Simulation summary

We ran PBEsol on triclinic Cd4Zn2S5Se [P1, #1] and found that its ΔHf is -0.68 eV per atom.